GeTe2 [I4/mmm] by rVV10 -> density 5.761 g/cc, mean nearest-neighbour (NN) spacing 2.862 angstrom, lattice parameter a 4.326 angstrom, c 20.20 angstrom, mean distance between the germanium site and the 5 closest atoms 3.007 angstrom